cupric oxide (space group P6$_3$mc) | r²SCAN | average DOS within approximately ±0.2 eV of the Fermi level 1.077 states/eV per atom | Fermi-surface average of v$_F$ 2.388 10⁵ m/s
Hg3Zn (space group Pm-3m) | GGA-PBEsol | average DOS within approximately ±0.2 eV of the Fermi level 0.330 states/eV per atom
TiNbAlC (space group P$\bar{3}$m1), uniaxially strained by +2.4% along [1$\bar{1}$00] | GGA-PBEsol (remark: doubtful: the k-mesh, or the interpolation on it, may be too coarse) | average DOS within approximately ±0.2 eV of the Fermi level 0.313 states/eV per atom
FeNi3B2 (space group Fmm2) | DFT-LDA (remark: not the ground state) | average DOS within approximately ±0.2 eV of the Fermi level 0.799 states/eV per atom | spin polarization around the Fermi energy -21.69 % | highest spin magnetic moment among all atomic sites 1.334 μ_B
Re$_3$B (space group Cmcm) | PBE+rVV10L | average DOS within approximately ±0.2 eV of the Fermi level 0.570 states/eV per atom
B2 NiAl (space group Pm-3m), +3% shear strain between [110] and [001] | GGA-PBEsol | average DOS within approximately ±0.2 eV of the Fermi level 0.412 states/eV per atom | Fermi-surface average of v$_F$ 7.326 10⁵ m/s | energy relative to the unstrained structure 4.145 meV per atom | shearing stress 3.796 GPa
hcp lithium (space group P6$_3$/mmc) | GGA-PBEsol | average DOS within approximately ±0.2 eV of the Fermi level 0.492 states/eV per atom | Voigt–Reuss–Hill shear modulus 4.52 GPa | Young's modulus (Voigt–Reuss–Hill average) 12.23 GPa | elastic stiffness coefficient c$_{11}$ 20.05 GPa | elastic stiffness coefficient c$_{12}$ 15.20 GPa | elastic stiffness coefficient c$_{13}$ 5.72 GPa [measured: Li (Im-3m): shear modulus = 4.24 GPa; Li (phase not stated): Young's modulus = 11.5 GPa (83 K, low reliability)]
ZrHfC$_2$ (space group Pmmn) | r²SCAN | average DOS within approximately ±0.2 eV of the Fermi level 0.122 states/eV per atom
1T-platinum diselenide (space group P$\bar{3}$m1), +0.8% (0001) biaxial strain | r²SCAN | average DOS within approximately ±0.2 eV of the Fermi level 0.199 states/eV per atom | Fermi-surface average of v$_F$ 4.723 10⁵ m/s
CuSn$_4$ (space group Ccce), -1.5% (010) biaxial strain | GGA-PBEsol (remark: doubtful) | average DOS within approximately ±0.2 eV of the Fermi level 0.417 states/eV per atom | energy relative to the unstrained structure 5.057 meV per atom
V$_2$SSe$_3$ (space group P3m1), constrained to the Nb$_2$SSe$_3$ lattice | r²SCAN | average DOS within approximately ±0.2 eV of the Fermi level 0.176 states/eV per atom | spin polarization around the Fermi energy 75.46 % | highest spin magnetic moment among all atomic sites 1.087 μ_B
WZrS3Se (space group P3m1), on the lattice of WMoS3Se | PBE+D3(BJ) (remark: doubtful) | average DOS within approximately ±0.2 eV of the Fermi level 0.225 states/eV per atom
A15 Ti$_3$Au, +1% (001) biaxial strain | r²SCAN | average DOS within approximately ±0.2 eV of the Fermi level 0.917 states/eV per atom | energy relative to the unstrained structure 2.605 meV per atom | average in-plane stress (tensile positive) 2.852 GPa
VPtSi (space group F-43m), on the lattice of VNiSi | AM05 | average DOS within approximately ±0.2 eV of the Fermi level 0.718 states/eV per atom | Fermi-surface average of v$_F$ 2.180 10⁵ m/s | spin polarization around the Fermi energy 60.82 % | highest spin magnetic moment among all atomic sites 0.855 μ_B
Sr$_2$Cu$_2$SiGe (space group Pmm2), +1% (001) biaxial strain | GGA-PBE | average DOS within approximately ±0.2 eV of the Fermi level 0.543 states/eV per atom
Ta$_2$RuFe (space group P4/mmm) | DFT-LDA | average DOS within approximately ±0.2 eV of the Fermi level 0.749 states/eV per atom | Fermi-surface average of v$_F$ 3.603 10⁵ m/s | spin polarization around the Fermi energy 35.50 % | highest spin magnetic moment among all atomic sites 1.289 μ_B